3C-SiC [F-43m], B on Si's site next to C on Si's site, 3C polytype, charge 0, spin 1/2, about Cs symmetry, nucleus: C with 1 B at 1.64 Å and 3 Si at 1.90 to 1.91 Å, 3.18 Å from the atom with the most spin, mean of 2 alike; PBEsol on HSE06 geometries; ¹³C Fermi contact term a: 7.27 MHz; axial component b of the carbon-13 hyperfine tensor (A∥ = a + 2b): 3.30 MHz; integrated spin magnetization in the atom's Voronoi volume: 0.030 electrons